DFT results

Calculations on glassy In-Si-Sn-O (cation ratio In:Si:Sn = 71:24:5) with DFT (r2SCAN) (remark: a learned potential made the glass) yield an ε(0) of 12.0.
Calculations on amorphous Al44Hf24Si21Y11 oxynitride with 30% N with DFT (r2SCAN) (remark: a learned potential made the glass) yield an ε(0) of 13.0.
With DFT (r2SCAN), we obtain for glassy Si24.1B8.8Al7.2O35.3N24.6 (remark: a learned potential made the glass) an ε(0) of 5.62.
Calculations on glassy germanium-arsenic-selenium (13 at.% Ge, 42 at.% As and 45 at.% Se) with DFT (r2SCAN) (remark: a learned potential made the glass) yield an ε(0) of 11.0.
With DFT (r2SCAN), we obtain for glassy Hf/Si-doped Al2O3 (7 cation % Hf and 7 cation % Si) (remark: a learned potential made the glass) an ε(0) of 10.8.
With DFT (r2SCAN), we obtain for amorphous Al54La25Y13Hf8 oxide (remark: a learned potential made the glass) an ε(0) of 15.9.
With DFT (r2SCAN), we obtain for glassy ITZO (In:Zn:Sn = 40:32:28) (remark: a learned potential made the glass) an ε(0) of 16.2.
Calculations on glassy arsenic-selenium (14 at.% As and 86 at.% Se) with DFT (r2SCAN) (remark: a learned potential made the glass) yield an ε(0) of 10.1.
Calculations on amorphous Hf58La21Ti21 oxide with DFT (r2SCAN) (remark: a learned potential made the glass) yield an ε(0) of 21.5.
With DFT (r2SCAN), we obtain for glassy Pb-W-Te-O (cation ratio Pb:W:Te = 46:40:14) (remark: a learned potential made the glass) an ε(0) of 20.4.
Calculations on glassy Ta-Zr-O (cation ratio Ta:Zr = 61:39) with DFT (r2SCAN) (remark: a learned potential made the glass) yield an ε(0) of 20.5.
Calculations on amorphous In56Al24Zn20 oxide with DFT (r2SCAN) (remark: a learned potential made the glass) yield an ε(0) of 13.6.
Calculations on glassy Ba/Ti-doped Al2O3 (10 cation % Ba and 10 cation % Ti) with DFT (r2SCAN) (remark: a learned potential made the glass) yield an ε(0) of 10.7.
With DFT (r2SCAN), we obtain for amorphous Al58Si24Ta18 oxide (remark: a learned potential made the glass) an ε(0) of 8.29.
With DFT (r2SCAN), we obtain for amorphous Si43N31H26 at 2.495 g/cm³ (remark: a learned potential made the glass) an ε(0) of 9.01.
Calculations on glassy Hf-Al-Sc-O (cation ratio Hf:Al:Sc = 37:33:30) with DFT (r2SCAN) (remark: a learned potential made the glass) yield an ε(0) of 15.7.
With DFT (r2SCAN), we obtain for amorphous Al78La12Sr10 oxide (remark: a learned potential made the glass) an ε(0) of 11.0.
Calculations on glassy (La0.89Al0.11)2O3 with DFT (r2SCAN) (remark: a learned potential made the glass) yield an ε(0) of 25.5.
With DFT (r2SCAN), we obtain for amorphous Ta88Zr12 oxide (remark: a learned potential made the glass) an ε(0) of 19.4.
Calculations on glassy Zr27.4Hf7.2Al3.4O37.2N24.8 with DFT (r2SCAN) (remark: a learned potential made the glass) yield an ε(0) of 26.1.
With DFT (r2SCAN), we obtain for glassy IGZO (In:Zn:Ga = 65:27:8) (remark: a learned potential made the glass) an ε(0) of 16.6.
With DFT (r2SCAN), we obtain for amorphous Si42Se58 (remark: a learned potential made the glass) an ε(0) of 6.28.
Calculations on glassy Zr-doped Al2O3 (24 cation % Zr) with DFT (r2SCAN) (remark: a learned potential made the glass) yield an ε(0) of 12.0.
Calculations on amorphous Ge18Sb16Ga8Se58 with DFT (r2SCAN) (remark: a learned potential made the glass) yield an ε(0) of 16.4.